Calculated properties

non-crystalline In–Ga–Zn oxide with [In]:[Ga]:[Zn] = 1:4:1, Ga atom (bonded to 4 O; to 5 O without the defect; 2.58 Å from the defect) at an O vacancy holding one H (charge +1; as H on metal; the missing O was bonded to 1 In and 2 Ga; nearest metals Ga at 2.1 Å, In at 2.5 Å, Ga at 2.6 Å, Ga at 3.2 Å and Ga at 3.4 Å) / DFT (r2SCAN) (remark: such values missed their lab check; a learned potential made the glass) / quadrupole interaction constant C_Q of the ⁷¹Ga nucleus 14.6 MHz / quadrupolar asymmetry parameter η_Q 0.76
amorphous Ga-Zn oxide (Ga:Zn = 1:1), Ga atom (bonded to 4 O; 3.54 Å from the defect) at interstitial H (charge +1; as a hydroxyl; nearest metals Ga at 2.4 Å, Zn at 2.4 Å, Ga at 3.0 Å, Zn at 3.1 Å and Zn at 3.5 Å) / LAK on r2SCAN geometries (remark: such values missed their lab check; a learned potential made the glass) / quadrupole interaction constant C_Q of the ⁷¹Ga nucleus 20.9 MHz
non-crystalline In–Ga–Zn oxide with [In]:[Ga]:[Zn] = 1:1:2, Ga atom (bonded to 4 O at 1.83 to 1.91 Å) (the lower in coupling of 2 such), defect-free, quenched sample 8 / DFT (r2SCAN) (remark: such values missed their lab check; a learned potential made the glass) / quadrupole interaction constant C_Q of the ⁷¹Ga nucleus -10.3 MHz / quadrupolar asymmetry parameter η_Q 0.84
non-crystalline In–Ga–Zn oxide with [In]:[Ga]:[Zn] = 2:3:1, Ga atom (bonded to 5 O at 1.83 to 2.08 Å), defect-free, quenched sample 6 / HSE06 on r2SCAN geometries (remark: such values missed their lab check; a learned potential made the glass) / quadrupole interaction constant C_Q of the ⁷¹Ga nucleus -27.3 MHz
amorphous Ga-Zn mixed oxide with a molar Ga-to-Zn ratio of 2:1, Ga atom (bonded to 4 O; 3.82 Å from the defect) at interstitial H (charge +1; as a hydroxyl; nearest metals Zn at 2.4 Å, Zn at 2.5 Å, Ga at 2.6 Å, Zn at 2.7 Å and Ga at 3.0 Å) / LAK on r2SCAN geometries (remark: such values missed their lab check; a learned potential made the glass; includes a lasting rearrangement of the glass) / quadrupole interaction constant C_Q of the ⁷¹Ga nucleus -12.9 MHz
non-crystalline In–Ga–Zn oxide with [In]:[Ga]:[Zn] = 3:1:1, Ga atom (bonded to 6 O; to 5 O without the defect; 2.45 Å from the defect) at interstitial H (charge +1; as a hydroxyl; nearest metals Ga at 2.4 Å, In at 2.6 Å, In at 2.7 Å, Zn at 2.8 Å and In at 3.0 Å) / LAK on r2SCAN geometries (remark: such values missed their lab check; a learned potential made the glass) / quadrupole interaction constant C_Q of the ⁷¹Ga nucleus -19.5 MHz
amorphous In-Ga mixed oxide with a molar In-to-Ga ratio of 2:1, Ga atom (bonded to 5 O at 1.83 to 2.06 Å), defect-free, quenched sample 6 / HSE06 on r2SCAN geometries (remark: such values missed their lab check; a learned potential made the glass) / quadrupole interaction constant C_Q of the ⁷¹Ga nucleus -16.4 MHz
amorphous Ga-Zn mixed oxide with a molar Ga-to-Zn ratio of 5:1, Ga atom (with a share of the trapped electrons; neighbours O at 1.97, 1.97, 2.04 and 2.08 Å; nearest metal Ga at 2.44 Å; 2.24 Å from the defect) at interstitial H (charge -1; as a hydroxyl; nearest metals Ga at 2.2 Å, Zn at 2.5 Å, Ga at 2.5 Å, Ga at 2.7 Å and Ga at 3.1 Å) / LAK on r2SCAN geometries (remark: such values missed their lab check; a learned potential made the glass; metals trap two of the electrons; includes a lasting rearrangement of the glass) / quadrupole interaction constant C_Q of the ⁷¹Ga nucleus -24.6 MHz / quadrupolar asymmetry parameter η_Q 0.71
non-crystalline In–Ga–Zn oxide with [In]:[Ga]:[Zn] = 1:3:2, Ga atom (bonded to 5 O at 1.86 to 2.02 Å), defect-free, quenched sample 6 / DFT (r2SCAN) (remark: such values missed their lab check; a learned potential made the glass) / quadrupole interaction constant C_Q of the ⁷¹Ga nucleus -7.9 MHz / quadrupolar asymmetry parameter η_Q 0.23
amorphous In-Ga mixed oxide with a molar In-to-Ga ratio of 1:1, Ga atom (bonded to 5 O at 1.86 to 2.12 Å), defect-free, quenched sample 5 / DFT (r2SCAN) (remark: such values missed their lab check; a learned potential made the glass) / quadrupole interaction constant C_Q of the ⁷¹Ga nucleus -16.9 MHz / quadrupolar asymmetry parameter η_Q 0.45
non-crystalline In–Ga–Zn oxide with [In]:[Ga]:[Zn] = 3:2:1, Ga atom (bonded to 5 O; 3.39 Å from the defect) at an O vacancy (charge 0; the missing O was bonded to 1 In and 2 Ga; nearest metals Ga at 1.5 Å, In at 1.9 Å, Ga at 2.2 Å, Ga at 3.4 Å and Ga at 3.5 Å) / HSE06 on r2SCAN geometries (remark: such values missed their lab check; a learned potential made the glass; the sign means little, as η is near 1) / quadrupole interaction constant C_Q of the ⁷¹Ga nucleus 17.4 MHz
a-Ga2O3, Ga atom (bonded to 4 O at 1.83 to 1.92 Å), defect-free, quenched sample 7 / DFT (r2SCAN) (remark: such values missed their lab check; a learned potential made the glass) / quadrupole interaction constant C_Q of the ⁷¹Ga nucleus 27.7 MHz / quadrupolar asymmetry parameter η_Q 0.33
amorphous In-Ga oxide (In:Ga = 1:5), Ga atom (bonded to 4 O; 3.55 Å from the defect) at interstitial H (charge -1; as H on metal; nearest metals In at 1.8 Å, In at 2.0 Å, Ga at 2.8 Å, Ga at 2.8 Å and In at 3.2 Å) / LAK on r2SCAN geometries (remark: such values missed their lab check; a learned potential made the glass; usually not the lowest form at this charge; includes a lasting rearrangement of the glass) / quadrupole interaction constant C_Q of the ⁷¹Ga nucleus 8.6 MHz
amorphous In-Ga mixed oxide with a molar In-to-Ga ratio of 1:2, Ga atom (bonded to 4 O; 3.88 Å from the defect) (the higher in coupling of 2 such) at an O vacancy holding two H (charge +2; as one H on metal and a hydroxyl; the missing O was bonded to 3 Ga; nearest metals Ga at 2.0 Å, Ga at 2.1 Å, Ga at 2.3 Å, Ga at 2.8 Å and Ga at 3.1 Å) / DFT (r2SCAN) (remark: such values missed their lab check; a learned potential made the glass) / quadrupole interaction constant C_Q of the ⁷¹Ga nucleus 11.1 MHz / quadrupolar asymmetry parameter η_Q 0.70
a-InGaZnO4, Ga atom (bonded to 5 O; 3.03 Å from the defect) at interstitial H (charge +1; as a hydroxyl; nearest metals Ga at 2.6 Å, In at 2.7 Å, In at 2.7 Å, Ga at 3.0 Å and Zn at 3.4 Å) / LAK on r2SCAN geometries (remark: such values missed their lab check; a learned potential made the glass; includes a lasting rearrangement of the glass; the sign means little, as η is near 1) / quadrupole interaction constant C_Q of the ⁷¹Ga nucleus 14.0 MHz